Calculated properties

1. MnCoB2 (P21/m): PBEsol average Mn-site bond length (7 nearest neighbors) 2.136 Å
2. B4 Co1 Fe1 Mn2 (Pm): LDA average Mn-site bond length (7 nearest neighbors) 2.126 Å